Calculated properties

At the PBEsol level, a neutral Sn vacancy in SnSi3Ge4 [P-43m] (32-atom cell, from the pure elements) shows an E_form of 2.54 eV.
At the PBEsol level, BiAs [R3m] shows a volume of 27.2 A^3/atom.
At the EAM (force field) level, AgAl6 [R-3] shows a bulk modulus B0 of 89 GPa.
At the PBE level, monoclinic OsRuP₄ [P2₁/c, #14] (remark: doubtful: it includes the strain energy of another functional's geometry) shows an E_mix (ref. RuP₂ and OsP₂, both Pnnm) of -1.885 meV atom⁻¹.